Ti3Mn2Sn3 (space group Cmcm) by r²SCAN (remark: the magnetic order is undecided) → net spin moment 0.00 μB/atom